First-principles data

## PbSiCSn (R3m, No. 160)
rVV10 results
remark: without LO-TO splitting
highest Γ-point phonon frequency: 711 cm-1